Calculated properties

Q: What does GW (G0W0@r2SCAN) give for orthorhombic Mg2CdAs2 (Fdd2) (start: r²SCAN)?
A: The calculated bandgap is 1.5 eV.

Q: What does DD-RSH-CAM with spin-orbit coupling give for rhombohedral SrThP2 (R-3m)?
A: The calculated bandgap is 0.7 eV.

Q: What does r2SCAN+rVV10 give for orthorhombic LiInSe2 (Pna21)?
A: The calculated bandgap is 2.2 eV.
Measurements on it find a band gap of 2.86 eV.

Task: estimate the DFT-PBEsol result for cubic Cs2Pd (Fm-3m).
Answer: calculated bandgap 0.8 eV

Q: What does DFT-r2SCAN give for monoclinic Hf2Te (C2/m)?
A: The calculated bandgap is 0.0 eV.

Task: estimate the r2SCAN+rVV10 result for orthorhombic KGaSb4 (Pnma).
Answer: calculated bandgap 0.6 eV

Q: What does DFT-HSE06 give for cubic P4S6 (F-43m)?
A: The calculated bandgap is 2.7 eV.

Q: What does DD-RSH-CAM with spin-orbit coupling give for LaMg2NbN4 (Pmn21)?
A: The calculated bandgap is 4.0 eV.